First-principles data

Within RPBE, the hcp Ru(0001) / Si-terminated fluorite NiSi2(111) junction (listed from the bottom up, matched at 13:7 surface cells, strained by up to 1.7%, each crystal's close-packed rows turned from the last one's by 5°) (remark: the same calculation in r2SCAN missed its lab check; an idealized interface) is found to have a Ru/NiSi2 work of adhesion, Ru lower and NiSi2 upper of 3.00 J m-2.

An H on metal at interstitial H (charge -1) in amorphous In-Ga-Zn-O (In:Ga:Zn = 2:3:1) was studied in r2SCAN meta-GGA (remark: such values missed their lab check, which had only other elements; a learned potential made the glass; some sites include a lasting rearrangement of the glass; most sites probably have a lower form), where its average absolute value of C_Q(²H) across 8 sites equals 0.069 MHz, its minimum magnitude of the ²H quadrupolar coupling constant C_Q over 8 sites equals 0.031 MHz, its ²H C_Q magnitude (max. of 8 sites) equals 0.096 MHz and its variability (1 SD) in the magnitude of the ²H QCC (C_Q) across 8 sites equals 0.021 MHz.

Within r2SCAN+rVV10, a slab model of the monoclinic Hf0.5Zr0.5O2 (001) surface (P21/c, free-standing, 7 cation layers) (Hf and Zr in alternate planes, bare) (remark: not checked against measurements) is found to have a mean M–(μ_2-O) bond distance on the face with the higher vacuum energy level of 2.03 Å, a mean net atomic charge from Bader analysis for oxygen bonded to 2 cations at the surface with the higher vacuum energy level of -1.28 e, a mean M–(μ_3-O) bond distance on the face with the higher vacuum energy level of 2.06 Å, a mean net atomic charge from Bader analysis for oxygen bonded to 3 cations at the surface with the higher vacuum energy level of -1.28 e, a mean M–(μ_4-O) bond distance on the face with the higher vacuum energy level of 2.24 Å and a mean net atomic charge from Bader analysis for oxygen bonded to 4 cations at the surface with the higher vacuum energy level of -1.37 e.

Within r2SCAN-D4//ωB97X-D3(BJ), the gas-phase dissociation Si(nPr)(OMe)2 → Si(OMe)2 + nPr (remark: not checked against measurements) is found to have a bond dissociation energy at 0 K of 1.62 eV.

Within r2SCAN ΔSCF on r2SCAN+rVV10 geometries, a surface Al atom (bonded to 3 O, and to F of the adsorbate; 0.2 Å above the adsorbate-free surface's top heavy atom) beside intact adsorbed hexafluorobutadiene on clean α-Al2O3(0001) (coverage 0.73 per nm²) (remark: its lab check passed, but had no case like this; its calibration, in a metal, may not carry over) is found to have an Al 2p3/2 core-level binding energy (CLBE, from the surface's pre-adsorption vacuum level, aligned to one measured peak) of 79.02 eV.

Within r2SCAN meta-GGA, the CsCl-type NiAl(110) / CsCl-type RhAl(110) junction (listed from the bottom up, strained by up to 2%, close-packed rows parallel) (remark: an idealized interface) is found to have a net Bader charge per unit area of the lower NiAl of 1.8 e/nm² and a net Bader charge per area σ_Bader of the upper RhAl of -1.8 e/nm².

The reaction N(surface) + 3 HCl(g) → 3 Cl(surface) + NH3(g) on reconstructed clean β-Si3N4(0001) surface after replacement of 4.0 N atoms per nm² with 3 Cl each (1.50 nm² cell) was studied in (RPA+rSE)@PBEsol//r2SCAN+rVV10 (remark: not checked against measurements; a rebuilt layer, which a real surface needn't reach; its edge-sharing tetrahedra may be unusually reactive), where its mean differential reaction energy over the range from zero to this coverage equals -3.61 eV.

Within rev-vdW-DF2 on r2SCAN+rVV10 geometries, single Bi atom on unsupported single-vacancy (SV) graphene, one C removed and the 3 vacancy-edge atoms exchanged for N (remark: not checked against measurements; assumes that the spin changes freely) is found to have an activation energy for penetration of the sheet from the site where it lands of 5.40 eV.

Within r2SCAN meta-GGA, an In atom (bonded to 5 O; 2.62 Å from the defect) at an O vacancy holding two H (charge 0; as two H on metals; the missing O was bonded to 3 In and 1 Zn; nearest metals In at 1.8 Å, Zn at 2.0 Å, In at 2.2 Å, In at 2.6 Å and Ga at 3.5 Å) in amorphous-phase InGaZnO4 (remark: not checked against measurements; a learned potential made the glass; includes a lasting rearrangement of the glass; with the core hole its sign may differ) is found to have an initial-state chemical shift of the In 1s binding energy from its mean in the defect-free film of 0.32 eV and a change in the atom's initial-state In 1s binding energy on introducing the defect of -0.11 eV.

Within scalar-relativistic r2SCAN, an isolated pair of neutral N and Pt atoms (lowest electronic state found, spin-unrestricted) is found to have a net number of unpaired electrons at 0.5 Å of 3, a net number of unpaired electrons at 0.6 Å of 3, a net number of unpaired electrons at 0.7 Å of 1, a net number of unpaired electrons at 0.8 Å of 1, a net number of unpaired electrons at 0.9 Å of 1 and a net number of unpaired electrons at 1 Å of 1.

The (Cl_C–V_Si) defect complex in 4H-SiC (4H polytype, charge 0, spin 1/2, on the hexagonal site of C and the quasi-cubic site of Si, about C1 symmetry, nucleus: C with 3 Si at 1.79 to 1.80 Å, 3.37 Å from the atom with the most spin) was studied in r2SCAN on HSE06 geometries, where its spin-up minus spin-down electron count in the atom's Voronoi cell equals 0.151 electrons.

gaseous TiCl3(NMe2) (name: trichloro(dimethylamido)titanium) was studied in PBE0-D3(BJ)//ωB97X-D3(BJ) (remark: not checked against measurements), where its vertical ionization potential equals 9.21 eV, its adiabatic ionization energy (AIE) equals 8.59 eV, its electron affinity (vertical) equals 1.56 eV, its adiabatic electron affinity (AEA) equals 2.11 eV and its vertical detachment energy of the anion equals 2.51 eV.

The point defect H_i in diamond-cubic Ge in Fd-3m, no. 227 (at the measured lattice, charge +1, D3d symmetry, local vibrational mode: the highest of 2, an asymmetric Ge-H-Ge stretch) was studied in r2SCAN meta-GGA, where its fraction of the mode's kinetic energy localized on the defect's H atom equals 0.99 and its angle between ⟨111⟩ and the displacement of the defect H atom equals 0 degrees.

the aqueous cleavage of the Hf-N bond of Hf(OH)3-NHHf(OH)3 (a cluster model of the oxidised surface of a nitride of Hf) by HF (3 further explicit waters, etchant at 1 mol/L, a path on which the metal first binds the new group) was studied in ωB97M-V/SMD//B3LYP-D4 (remark: this method missed its lab check; no saddle was found, so a constrained structure stands in for it; includes the metal's uptake of water; the metal may hold too few waters; forms with a further bridge, which can be much lower, were left out), where its ΔG of TS2 vs. separated reactants (Hf–N cleavage, 25 °C) equals -144.9 kJ mol⁻¹.

Within r2SCAN ΔSCF, the point defect H_i in diamond cubic Si in Fd-3m, no. 227 (charge +1, atom: Si with 1 H at 1.59 Å and 3 Si at 2.34 Å, 1.6 Å from the defect) (remark: such values missed their lab check; one k-point can split like atoms by about 0.3 eV; the frozen core may make Si's shifts 10 to 20% too large) is found to have an initial-state term of ΔEB(Si 2p) (defective minus perfect crystal) of 1.02 eV.

Co35Al65 in amorphous form (melt-quenched) was studied in GGA-PBEsol (remark: a learned potential made the glass), where its shortest Co–Co distance equals 2.25 Å, its closest Co···Al contact equals 2.23 Å and its shortest Al–Al distance equals 2.45 Å.

Within r2SCAN+rVV10, the band of the antisymmetric Si-C stretch of CH3 bonded to Si (mixed with the rock of CH3 bonded to Si; skeletal bend at Si bonded to two C, N and O; one mode per cell) at the reacting site after the step O-H* + SiMe2(NMe2)2 → O-SiMe2(NMe2)* + HNMe2 on α-cristobalite SiO2(101) with a single-silanol density of 4.9 nm⁻² (1.6 nm² cell) (remark: the product may have lower forms) is found to have an average interatomic distance in the bonds that stretch of 1.852 Å, a Cartesian IFC between the bonded atoms in the bond direction of 15.7 eV/Å² and a relative weight of the specified vibration in the band of 49 %.

the gas-phase dissociative ionization e⁻ + GeCl4(NMe3) → GeCl4⁺ + NMe3 + 2 e⁻ was studied in r2SCAN-D4//ωB97X-D3(BJ) (remark: not checked against measurements), where its thermodynamic threshold energy at 0 K equals 11.32 eV.

the third transition state in the aqueous cleavage of the Si-Ge bond of SiH2F-GeH3 (a cluster model of SiGe) by F⁻ (3 further explicit waters, etchant at 1 mol/L, associative path; at this point: Si-Ge breaks) was studied in B3LYP-D4/C-PCM, where its Si–Ge_LG distance (LG: leaving group) equals 3.015 Å and its imaginary frequency (absolute value) equals 77 1/cm.

AlCpI2 adsorbed on Al-terminated θ-CuAl2(001) was studied in r2SCAN+rVV10//rev-vdW-DF2 (remark: the same calculation in rev-vdW-DF2 missed its lab check; an adsorbate has partly split), where its Ead (negative = bound) equals -1.98 eV and its formation energy ΔEf with respect to solid aluminum and gaseous CH4, HI and H2 equals 2.47 eV.

An O atom (bonded to 3 Ga; 2.45 Å from the defect) at an O vacancy holding two H (charge 0; as two H on metals; the missing O was bonded to 4 Ga; nearest metals Ga at 1.6 Å, Ga at 2.1 Å, Ga at 2.3 Å, Ga at 2.3 Å and Ga at 3.2 Å) in In-Ga-O in the amorphous phase (In:Ga at. ratio 1:2) was studied in LAK on r2SCAN geometries (remark: such values missed their lab check; a learned potential made the glass), where its NQCC C_Q for ¹⁷O equals 5.33 MHz.

the Ti + Se system (two neutral atoms in free space) (lowest electronic state found, relative to the separate atoms) was studied in scalar-relativistic PBE0 (remark: not checked against measurements), where its interaction energy ΔE_int at 2 Å equals -3.727 eV.

A surface Ir atom (bonded to 9 Ir, and to O of the adsorbate; 1.2 Å below the adsorbate-free surface's top heavy atom) beside intact adsorbed HCOOH on 0.25 ML O(fcc)/Ir(111)-(2×2) (coverage 0.98 per nm²) was studied in r2SCAN on r2SCAN+rVV10 geometries, where its Bader effective charge of iridium in the ground state equals 0.16 e and its Bader charge of Ir with the core hole (hole charge included) equals -0.01 e.

Cobalt diffusing by the vacancy mechanism in W in Pm-3n, no. 223 (on W's site, paired with a vacancy of W) was studied in optB86b-vdW on r2SCAN geometries (remark: not checked against measurements), where its energy barrier for migration parallel to [001] equals 2.77 eV, its upper limit on the migration energy for diffusion in all three dimensions equals 2.84 eV, its highest transition-state energy among the impurity hops, referenced to the ground-state impurity–vacancy complex equals 2.39 eV and its vacancy–solute binding energy, positive for attraction equals 0.08 eV.

An O atom (bonded to 3 Al at 1.74 to 1.93 Å; 2.8 Å from the defect's centre; 3.5 Å into the amorphous Al2O3 from the interface) at an O vacancy (charge 0; 5.4 Å into the amorphous Al2O3 from the interface) in a stack of a-Al2O3/β-Ga2O3(-201) was studied in HSE06 hybrid DFT (remark: one small model of the interface; the glass has partly ordered), where its q_IAO(O) in the ground state equals -0.89 e.

Within PBEsol + Landauer transport, the bcc Mo(110)/N (12.5 atoms/nm²)/bcc Mo(110) interface (listed from the bottom up, close-packed rows parallel) (remark: the same calculation in r2SCAN missed its lab check on sharp joins of pure metals; an idealized interface) is found to have an AR of 1.18 fΩ m², a mean reflection coefficient for electrons of 58.5 % and a G/A (Landauer) of 0.4958 ×10¹⁵ S/m².

Ag at the Cu(111)/TaN(0001) coincidence interface with N-terminated WC-type TaN (one solute atom per 0.66 nm², matched at 4:3 surface cells, rotated by 30°, TaN strained by -0.6% and -0.6%) was studied in GGA-PBEsol (remark: the same calculation in r2SCAN missed its lab check; an idealized interface, with no sites tried inside the TaN; the fracture surfaces are metastable), where its free-surface minus interface segregation energy per solute atom (Rice-Wang, negative = embrittling), with the solute on the TaN fracture surface equals 0.54 eV.

One triplet O2 molecule in organosilicate glass (SiCOH) with two methyl groups to three Si (modelled as Si27C18O45H54) (at one cell's bottleneck, centred 1.9 Å from the nearest atom of the undisturbed glass, closest contact O to H 2.31 Å) was studied in r2SCAN+rVV10 (remark: the glass is a bond-switching model; the search can miss sites where the gas takes an electron or reacts; the gas only turns or shifts at the saddle; the top is approximate, as no saddle converged), where its hop distance over the barrier equals 0.4 Å, its maximum net displacement of a glass atom in the jump over the barrier equals 0.5 Å, its activation energy for that single hop out of the shallower well (coarser computational settings) equals 0.18 eV and its ΔE‡ for that one hop from the deeper to the shallower site (coarser settings) equals 0.21 eV.

the reaction CH3N(CH)CHCN(CH2)CH3* → CH3N(C)CHCN(CH2)CH3* + H* on Co(0001) was studied in optB88-vdW//rev-vdW-DF2 (remark: not checked against measurements), where its reaction energy for separately adsorbed reactants and products equals -0.35 eV.

An O atom (bonded to 3 In at 2.03 to 2.09 Å) in amorphous In-Ga-Zn-O (In:Ga:Zn = 3:1:1) (defect-free, quenched sample 2) was studied in r2SCAN with semicore states (remark: such values missed their lab check; a learned potential made the glass), where its NQCC C_Q for ¹⁷O equals 4.93 MHz.

an atomic O adlayer on the Sc/Si-terminated ScSi(010) surface (c < a < b) (1.16 nm² cell) was studied in RPBE//rev-vdW-DF2 (remark: not checked against measurements; the surface itself rearranges), where its mean formation energy per adsorbate at 13.8 per nm², against O2(g) equals -3.79 eV.

Within r2SCAN ΔSCF on r2SCAN+rVV10 geometries, an N atom (bonded to 3 C, and to Hf of the surface) of intact adsorbed NEt3 on hydroxylated m-HfO2(-111) slab with 2.3 singly coordinated and 2.3 bridge-bonded OH groups per nm² of surface (coverage 0.76 per nm²) (remark: its lab check passed, but had no case like this) is found to have a N 1s core-level binding energy (CLBE, from the surface's pre-adsorption vacuum level, aligned to one measured peak) of 404.57 eV.